First-principles data

DFT-LDA predicts that rock-salt ZnS (Fm-3m) (remark: doubtful: it includes the strain energy of another functional's geometry) has an energy per atom referenced to form 1 in space group P63mc of 282.5 meV/atom.
GGA-PBE gives orthorhombic AgCa₂Ge (Amm2, #38) (remark: doubtful: it includes the strain energy of another functional's geometry) a formation enthalpy of -0.43 eV per atom.